First-principles data

Task: estimate the r2SCAN+D3(BJ)-ATM result for monoclinic AlInGaBAs4 [Pm, no. 6] (at 3 GPa).
Answer: volume 20.6 Å³ per atom

Task: estimate the HSE06+D3(BJ) result for rhombohedral Bi2Se3 [R-3m] (+2.4% uniaxial strain along [11-20], other dimensions held).
Answer: lowest optical phonon at the zone centre (negative if imaginary) 41.27 cm⁻¹

Task: estimate the r2SCAN result for Mg5CdZn4Sn2 [I4/mmm] (+2.4% biaxial strain in the (001) plane, other dimensions held).
Answer: lowest optical phonon at the zone centre (negative if imaginary) 17.57 cm⁻¹

Q: What does PBEsol give for tetragonal Ga2SiSe [I-42d, no. 122] (remark: doubtful)?
A: The static dielectric constant is 16.4.